When SrZrO3 (perovskite, 8 f.u. cell, 4 Sn in place of Zr) (1 SQS cell, stress = 0) is calculated with LDA (remark: not checked against measurements), the total energy relative to the perovskite end members (0.5 SrZrO3 + 0.5 SrSnO3) is -45.8 meV per formula unit.